- Cu (space group Fm-3m), adsorbed atomic B on the (111) surface, bulk-terminated stepped (332) surface with close-packed B steps (triangular microfacet) and 11.7 Å terraces, B in a mid-terrace fcc hollow, 3-fold coordinated to terrace Cu, one B per 7.6 Å of step length: RPBE on rescaled PBEsol geometries (remark: not checked against measurements) ΔE vs. lowest-energy terrace site 0.03 eV